Calculated properties

We ran transition-state theory on HSE06-D3(BJ)//r2SCAN+rVV10 on the etch step (*Si)2(*SiF)GeF + HF(g) → (*Si)(*SiF)GeF2 + *SiH (HF breaking the Ge-Si back bond; Ge in place of the reacting Si atom) on dimer-reconstructed Si(100)-(2×1) surface with each dimer atom capped by one F (1.18 nm^2 surface supercell) (remark: r2SCAN+rVV10 missed its lab check on barriers) and found that its log10 of the rate per empty site in s⁻¹ for gas-phase reactant at 1 Torr crossing the barrier at 25 °C is -21.4, its log10 of the rate per empty site in s⁻¹ for gas-phase reactant at 1 Torr crossing the barrier at 250 °C is -10.9, its log10 of the rate per empty site in s⁻¹ for gas-phase reactant at 1 Torr crossing the barrier at 600 °C is -5.3, its log10 of the rate constant (s⁻¹) from the adsorbed state at 25 °C is -18.5, its log10 of the rate constant (s⁻¹) from the adsorbed state at 250 °C is -5.1 and its log10 of the rate constant (s⁻¹) from the adsorbed state at 600 °C is 2.0.

When the etch step (*O)2Si(OH)2 + HCl(g) → (*O)SiCl(OH)2 + *OH (HCl breaking the Si-O back bond) on α-quartz SiO₂(0001) with 9.7 geminal OH groups per nm² (1.44 nm^2 surface supercell) is calculated with transition-state theory on ωB97M-V//r2SCAN+rVV10 (remark: r2SCAN+rVV10 missed its lab check on barriers), the log10 of the rate per empty site in s⁻¹ for gas-phase reactant at 1 Torr crossing the barrier at 25 °C is -24.5, the log10 of the rate per empty site in s⁻¹ for gas-phase reactant at 1 Torr crossing the barrier at 250 °C is -13.1, the log10 of the rate per empty site in s⁻¹ for gas-phase reactant at 1 Torr crossing the barrier at 600 °C is -6.9, the log10 of the rate constant (s⁻¹) from the adsorbed state at 25 °C is -18.9 and the log10 of the rate constant (s⁻¹) from the adsorbed state at 250 °C is -5.9.